Q: What does r2SCAN+D4 give for tungsten dioxide [No. 160]?
A: The magnetic moment is 0.00 μB per atom.

Q: What does r²SCAN give for Ag7V8O24 [Pm] (remark: the magnetic order is undecided)?
A: The magnetic moment is 0.02 μB per atom.